Calculated properties

When the (001) surface of B20 RhGe (space group P213) (12.1 Å film) is calculated with DFT-LDA, the density of states N(E) averaged over approximately E_F ± 0.2 eV is 0.505 states/eV per atom.
When the ordered Mg0.2Zn0.8S (11-20) surface (space group R3m, No. 160) (3.9 Å thick film) is calculated with r2SCAN meta-GGA, the mean nearest-neighbour distance is 2.256 Å, the extent of the slab's atomic coordinates along the surface normal is 2.298 Å and the minimum interatomic distance is 2.240 Å.
We ran GGA-PBE on the ordered PbSe0.5Te0.5 (11-20) surface (space group R-3m, No. 166) (4.4 Å thick film) and found that its CBM depth below vacuum is 3.4 eV.
We ran DFT-LDA on the Ga4P2AsSb (010) surface (space group Cm, No. 8) (4.0 Å thick film) and found that its valence band maximum below the vacuum level is 5.4 eV.
When neutral interstitial Ga (Ga_i) in AlGaIn2O6 (space group P-6m2, No. 187) (pure-element reservoirs, 30-atom supercell) is calculated with MACE-MPA-0 (machine-learned potential), the formation enthalpy is 4.2 eV.
When an As dopant on a S site (AsS) in spinel cadmium thioaluminate (doped with 6.25% arsenic) is calculated with GGA-PBEsol (remark: doubtful), the total spin moment per cell is 0.330 μB and the maximum spin magnetic moment on a single atom is 0.092 μB.
We ran vdW-DF on ZrSeTe (space group P3m1, No. 156) and found that its density of states N(E) averaged over approximately E_F ± 0.4 eV is 0.240 states/eV per atom.
When the ordered Hf0.5Ti0.5O2 (110) surface (space group I41md, No. 109) (4.7 Å thick film) is calculated with GGA-PBE, the valence band maximum below the vacuum level is 7.8 eV.
When neutral Al on the As site (AlAs) in ordered AlAs0.5Sb0.5 (space group R3m, No. 160) (28 atoms per supercell) is calculated with PBEsol0, the calculated HOMO-LUMO gap is 0.779 eV and the maximum spin magnetic moment on a single atom is 0.095 μB.
We ran HSE06 hybrid DFT on a Cl dopant on a F site (ClF) in Mn2NF (space group R-3m, No. 166) (1 in every 7 substituted) (remark: not the ground state) and found that its total spin moment per cell is 59.77 μB and its maximum spin magnetic moment on a single atom is 4.108 μB.
When a two-dimensional crystal of PtSn2SSe5 (space group Cm, No. 8) (1-layer) is calculated with r2SCAN meta-GGA (remark: doubtful), the CBM effective mass is 0.66 m_e.
When AgAl (space group R-3m) is calculated with PET-MAD-S 1.6 (machine-learned potential), the volume per atom is 16 Å³ per atom.
We ran r2SCAN meta-GGA on the GeSc2SeTe3 (010) surface (space group Imm2, No. 44) (14.5 Å thick film) and found that its mean nearest-neighbour distance is 2.713 Å, its extent of the slab's atomic coordinates along the surface normal is 12.15 Å and its minimum interatomic distance is 2.460 Å.
We ran GGA-PBEsol on a Cd dopant on an Ag site (CdAg) (site 3 of 3) in Ag3Sb (space group Pmm2, No. 25) (1 in every 24 substituted) and found that its density of states N(E) averaged over approximately E_F ± 0.4 eV is 0.275 states/eV per atom.
When a two-dimensional crystal of tungsten disulfide (WS2) (space group P63/mmc, No. 194) (1-layer) is calculated with GLLB-SC, the CBM effective mass is 0.31 m_e.
When a two-dimensional crystal of WSSe (space group P-3m1, No. 164) (2-layer stack) is calculated with PBE+D3(BJ), the valence band maximum below the vacuum level is 4.5 eV.
When F substituting for O (4-fold site) in pyrochlore Pb2Ta2O7 (space group Fd-3m) (1 in 28) is calculated with GGA-PBE, the energy of substitution is -0.8 eV.
We ran r2SCAN meta-GGA on a neutral vacant Hg site (VHg) in ordered Cd0.5Hg0.5S (space group P-4m2, No. 115) (pure-element reservoirs, 32-atom supercell) and found that its formation enthalpy is 3.0 eV.
When a neutral vacant O site (VO) (site 3 of 4) in Cu3CdO4 (space group P3m1, No. 156) (32 atoms per supercell) is calculated with r2SCAN meta-GGA, the density of states N(E) averaged over approximately E_F ± 0.4 eV is 0.772 states/eV per atom.
We ran PET-OMAD-S (machine-learned potential) on a Sc dopant on a Ti site (ScTi) in Al9WTi2 (space group P4/mmm, No. 123) (1 in every 4 substituted) and found that its energy of substitution is -0.4 eV.
When the anatase hafnium oxide (100) surface (6.0 Å thick film) is calculated with MACE-MPA-0 (machine-learned potential), the E_surf is 1.0 J/m^2.
We ran HSE03 on a B dopant on a Si site (BSi) in ordered Si0.25Ge0.75O2 (space group C2, No. 5) (1 in every 4 substituted) and found that its calculated widest band gap in the vicinity of the Fermi level is 3.997 eV, its calculated HOMO-LUMO gap is 1.130 eV, its total spin moment per cell is 1 μB and its maximum spin magnetic moment on a single atom is 0.274 μB.
We ran PBE+D3(BJ) on the wurtzite lithium chloride (11-20) surface (5.9 Å thick film) and found that its CBM depth below vacuum is 1.7 eV.
When the VFeSi2 (100) surface (space group P21, No. 4) (9.1 Å thick film) is calculated with DFT-LDA (remark: doubtful: it includes the strain energy of another functional's geometry), the E_surf is 2.7 J/m^2.